Computed values

Q: What does GGA-PBEsol give for Sc₃Hf₂ZrNi₆ (C2/m, No. 12) (remark: doubtful: the cell and its end members may not have kept one structure)?
A: The E_mix (ref. ScZrNi₂ and ScHfNi₂, both P4/mmm) is 0.045 meV atom⁻¹.